Calculated properties

Tl2LuPtTe4 [R-3m]
functional: rev-vdW-DF2
total magnetic moment per atom: 0.00 Bohr magnetons per atom

LuRh3H4 [Pm-3m]
functional: GGA-PBE
total magnetic moment per atom: 0.00 Bohr magnetons per atom

SiICl [P21/m]
functional: HSE06+D3
total magnetic moment per atom: 0.00 Bohr magnetons per atom

Na2NbVO6 [R3]
functional: GGA-PBEsol
total magnetic moment per atom: 0.00 Bohr magnetons per atom

Sn2O3F2 [C2/m]
functional: r²SCAN
total magnetic moment per atom: 0.00 Bohr magnetons per atom

CaAg2 [Imma]
functional: r²SCAN
total magnetic moment per atom: 0.00 Bohr magnetons per atom

YGaTe2 [R-3m]
functional: r²SCAN
total magnetic moment per atom: 0.00 Bohr magnetons per atom

ZrPO3N [Cc]
functional: r2SCAN+D4
total magnetic moment per atom: 0.00 Bohr magnetons per atom

Sr2PbLaI3 [P4/mmm]
functional: r2SCAN+rVV10
total magnetic moment per atom: 0.00 Bohr magnetons per atom

Rb2Cd(SeO3)2 [R-3m]
functional: HSE
total magnetic moment per atom: 0.00 Bohr magnetons per atom

Zr4SnN2S [P-6m2]
functional: r²SCAN
total magnetic moment per atom: 0.00 Bohr magnetons per atom

Mn2Fe2N [P4/mmm]
functional: GGA-PBE
total magnetic moment per atom: 0.76 Bohr magnetons per atom

Rb3Lu2(AsO4)3 [C2]
functional: r²SCAN
total magnetic moment per atom: 0.00 Bohr magnetons per atom

Cs2SbAs2 [C2/m]
functional: r2SCAN+rVV10
total magnetic moment per atom: 0.00 Bohr magnetons per atom

Sr3Pt2Bi2I [P63/mmc]
functional: r2SCAN+rVV10
total magnetic moment per atom: 0.00 Bohr magnetons per atom

LiPdCd2 [Fm-3m]
functional: r²SCAN
total magnetic moment per atom: 0.00 Bohr magnetons per atom

SrAlSi3 [I4mm]
functional: GGA-PBEsol
total magnetic moment per atom: 0.00 Bohr magnetons per atom

Cs2PdF6 [Fm-3m]
functional: r²SCAN
total magnetic moment per atom: 0.00 Bohr magnetons per atom

Sc7P3 [P63mc]
functional: GGA-PBEsol
total magnetic moment per atom: 0.00 Bohr magnetons per atom

Zn2NF [P212121]
functional: r2SCAN+rVV10
total magnetic moment per atom: 0.00 Bohr magnetons per atom

CaCd3O4 [Pm-3m]
functional: r2SCAN+rVV10
total magnetic moment per atom: 0.00 Bohr magnetons per atom

Y(SeO3)F [P21/m]
functional: HSE
total magnetic moment per atom: 0.00 Bohr magnetons per atom

K2SiH6 [P63mc]
functional: r²SCAN
total magnetic moment per atom: 0.00 Bohr magnetons per atom

Ni2Al [P-3m1]
functional: r²SCAN
total magnetic moment per atom: 0.00 Bohr magnetons per atom